Computed values

1. Zr3Si(510) surface (P4_2/n): r²SCAN surface formation energy 1.94 J/m^2
2. SmRh2Si2(105) surface (I4/mmm): r²SCAN surface formation energy 1.74 J/m^2
3. NaY3GeS3(310) surface (I4_132): r²SCAN surface formation energy 0.77 J/m^2
4. RhVO4 (I41md), (310) surface: r²SCAN (remark: may be polar) surface formation energy 1.07 J/m^2